Calculated properties

According to r2SCAN meta-GGA, the neutral H$_{\mathrm{i}}$ defect in rock-salt yttrium phosphide in Fm-3m (supercell of 32 atoms) has a displacement d$_{max}$ of the most displaced host atom of 0.071 Å.

According to r2SCAN meta-GGA, the titanium manganese antimonide TiMnSb in P4/nmm has an enthalpy of formation of -0.23 eV per atom.

According to PET-MAD-S 1.6 (machine-learned potential), BaSrCd$_2$Cr$_4$O$_{16}$ in P-4m2 has a maximum phonon frequency at Γ (simulation cell) of 982.2 1/cm.

According to r2SCAN meta-GGA, a neutral Ni-on-Al antisite (13-fold site) in NiAl4 in I4/mmm (45-atom cell) has a mean outward displacement of first-shell atoms from the defect site of -0.048 Å and a displacement d$_{max}$ of the most displaced host atom of 0.094 Å.

At the r2SCAN meta-GGA level, the (10-10) surface plane of ScAl$_2$ intermetallic in P6$_3$/mmc (13.8 Å thin film) shows a surface energy γ of 1.42 J m-2.

According to HSE06 hybrid DFT, the S$_{\mathrm{O}}$ defect in cubic barium stannate (16.7% S doping) has a mean distance between the dopant and its 2 nearest neighbours of 2.461 Å and a relative variation of the volume per atom of 12.32 %.

According to HSE06 hybrid DFT, the (11-20) surface plane of LaIrNi$_2$ intermetallic in R3m (8.4 Å thin film) has a computed band-gap energy of 0.00 eV.

At the rVV10 level, the Cl$_{\mathrm{Te}}$ defect in Nb$_2$Se$_3$Te in P-6m2 (on 1 of 6 sublattice sites) shows a density of states within about 0.4 eV of the Fermi energy of 0.778 states/eV per atom.

At the r2SCAN meta-GGA level, the (010) surface of TiPdSi in Pnma (5.6 Å film) shows an electron work function of 4.49 eV.

According to GLLB-SC, a sheet of CaBiBS4 in C2/m (1 layer) has a computed direct gap E$_g$,dir of 4.312 eV.

At the MS0 level, Sn substituting for Al in Ce3AlC in Pm-3m (1 in 8) (remark: doubtful: it includes the strain energy of another functional's geometry) shows an energy of substitution of -1.47 eV.

At the r²SCAN+D4 level, a neutral O interstitial in CaCuO2 in P4/mmm (32-atom cell) shows a density of states within about 0.4 eV of the Fermi energy of 0.193 states/eV per atom.

According to SG4, the neutral Ag$_{\mathrm{Mg}}$ defect in Mg$_2$Sc$_2$Ag$_3$Zn intermetallic in P-4m2 (supercell of 32 atoms) has a density of states within about 0.4 eV of the Fermi energy of 0.597 states/eV per atom.

According to WC, the Ca$_{\mathrm{Y}}$ defect (site 2 of 3) in Mg$_4$Y$_5$Zn intermetallic in P4/mmm (20% Ca doping) has a density of states within about 0.4 eV of the Fermi energy of 0.980 states/eV per atom.

At the HSE06 hybrid DFT level, the (110) surface plane of Sr$_2$Ni$_3$ intermetallic in Cmce (4.5 Å thin film) shows a computed band-gap energy of 0.00 eV.

According to PBEsol+U, the magnesium nickel oxide Mg$_3$NiO$_4$ in Cmmm has a max. atomic spin moment m$_s$ of 1.733 μ_B.

According to B1WC, Ta3VS10 in Pm has a computed band-gap energy of 1.64 eV.

According to GGA-PBEsol, an atomically thin sheet of In$_2$Ga$_4$Te$_5$Se (remark: doubtful) has a VBM depth below vacuum of 5.09 eV.

According to DFT-LDA, TiPtGa intermetallic in P6$_3$/mmc has a density of states within about 0.2 eV of the Fermi energy of 0.629 states/eV per atom.

At the GGA-PBEsol level, the Ge$_{\mathrm{Zn}}$ defect in wurtzite-stannite copper zinc silicon selenide (on 1 of 4 sublattice sites) shows an energy of substitution of 1.53 eV.

According to r²SCAN+rVV10, a substitutional Bi impurity at the Al site in CaF2-type PtAl2 (site fraction 1/16) has a density of states within about 0.4 eV of the Fermi energy of 0.370 states/eV per atom.

At the vdW-DF-cx level, the Fe$_{\mathrm{Co}}$ defect (site 3 of 3) in Co$_3$Ni$_5$Cu$_2$ intermetallic in P3m1 (16.7% Fe doping) shows a density of states within about 0.4 eV of the Fermi energy of 1.104 states/eV per atom, a spin polarisation in the vicinity of the Fermi level of -63.63 %, a total magnetization of the cell of 16.95 μ_B and a max. atomic spin moment m$_s$ of 2.341 μ_B.

According to GGA-PBEsol, Cd2Zn3S4Se in Imm2 has an enthalpy of formation of -0.71 eV per atom.

At the PET-OMat-S (machine-learned potential) level, Li substituting for Ti in 1T-TiS2 in P-3m1 (1 in 9) (remark: doubtful: it includes the strain energy of another functional's geometry) shows an energy of substitution of 4.08 eV.